r2SCAN gives Ge diffusion within the Σ5 symmetric tilt grain boundary with (210) boundary plane and [001] tilt axis in fcc Cu (remark: this method missed its lab check) a segregation energy from its most stable site in bulk Cu (negative if bound) of -0.42 eV.